Formula  Space group  System  Method  Remark  Result  expt.
Al1 Au1 B7 Fe3  Pm, no. 6  -  DFT (PBEsol)  -  magnetic moment 0.01 μB/atom  -
AlSb  Pmmn  -1.6% biaxial strain in the (100) plane  SevenNet-0 (machine-learned potential)  doubtful  lowest optical phonon at the zone centre (negative if imaginary) 115.0 cm⁻¹  -
VIrSi2  Pmc21  -  r2SCAN meta-GGA  -  longest distance from Si to its first shell of neighbours 2.638 Å  -
cubic Ba2BiTaO6  -  -  DFT (PBEsol)  -  electron effective mass 0.67 m_e  -
Ga2AlAs2Sb  Imm2  -  DFT-LDA  -  volume 24.1 Å³/atom  -
MoWS4  P-6m2  -  rev-vdW-DF2  -  formation energy -1.03 eV/atom  -
ordered HgTe0.5S0.5  R-3m, no. 166  -  DFT (PBEsol)  -  volume 23.7 Å³/atom  -
Hf2 Mg1 O6 Zn1  R3, no. 146  (0001) biaxial strain, ε = -1.6%  r2SCAN meta-GGA  doubtful  hole mass (harmonic mean over directions) 2.350 m_e; energy relative to the unstrained cell 7.733 meV/atom  -
Ag2 Al9 Cu1  P4/mmm, no. 123  (001) biaxial strain, ε = +2.4%  PET-OMat-S (machine-learned potential)  -  energy relative to the unstrained cell 5.148 meV/atom; mean in-plane stress, positive in tension 2.146 GPa  -
K2TiAs2  Ibam  -  DFT (PBE)  -  bulk modulus 22 GPa  -
YNbSe4  Cmc21  at 1.5 GPa  DFT (PBE)  -  lattice constant a 4.916 Å; lattice constant b 18.02 Å; lattice constant c 6.695 Å; density 5.573 g/cm³; mean distance to the nearest neighbour 2.602 Å; mean distance from the Nb site to its 6 nearest neighbours 2.550 Å  -
In3 N4 Tl1  P3m1, no. 156  -  GFN1-xTB (tight binding)  -  bulk modulus 72 GPa  -
C6 Ta4 Ti1 W1  C2/m, no. 12  (100) biaxial strain, ε = -1.2%  PET-MAD-S 1.6 (machine-learned potential)  -  energy relative to the unstrained cell 4.067 meV/atom; mean in-plane stress, positive in tension -5.102 GPa  -
Ga2 In1 N4 Sc1  Pm, no. 6  -  DFT (PBE)  -  lowest optical phonon at the zone centre (negative if imaginary) 98.35 cm⁻¹; mean electronic relative permittivity 6.720  -
Mg4 S1 Se1 Te2  Pm, no. 6  -  DFT (PBEsol)  -  mean distance from the Mg site to its 4 nearest neighbours 2.653 Å  -
lithium sulfide  Pnma, no. 62  -  DFT (PBEsol)  -  electron effective mass 0.85 m_e  -
B8 Fe1 V1  P2/m, no. 10  -  MACE-MPA-0 (machine-learned potential)  -  volume 7.4 Å³/atom  -
As1 Cd4 Cl2 P1  Pm, no. 6  ordering with Pm symmetry, 62% of pairs unlike  HSEsol  doubtful: it includes the strain energy of another functional's geometry  energy relative to the Pm order with 46% unlike pairs -99.98 meV/atom  -
O6 Sb1 Sn2 Tl1  Amm2, no. 38  -  DFT (PBE)  -  calculated band gap 0.77 eV  -
orthorhombic barium titanate  -  (010) biaxial strain, ε = -0.75%  DFT (PBEsol)  -  electron effective mass 0.66 m_e  BaTiO3 (P4mm): electron mass = 6.5 m_e (n-type)
Ba1 Li1 P1  P-62m, no. 189  (0001) biaxial strain, ε = +1.6%  MACE-MPA-0 (machine-learned potential)  -  energy relative to the unstrained cell 2.458 meV/atom; mean in-plane stress, positive in tension 0.928 GPa  -
ZrTaW4N6  P3m1  -  DFT (PBEsol)  -  density of states within about 0.4 eV of the Fermi level 0.426 states/eV per atom  -
WC-type niobium nitride  P-6m2, no. 187  under biaxial strain of -4.5% in the (0001) plane, other dimensions fixed  r2SCAN meta-GGA  -  mean distance to the nearest neighbour 2.172 Å; shortest distance from N to its first shell of neighbours 2.172 Å; longest distance from N to its first shell of neighbours 2.172 Å  -
Hf2Rh3Zn3  P4mm  +1.5% biaxial strain in the (001) plane, other dimensions held  DFT (PBE)  -  mean distance to the nearest neighbour 2.759 Å; shortest distance from Rh to its first shell of neighbours 2.687 Å; longest distance from Rh to its first shell of neighbours 2.856 Å  -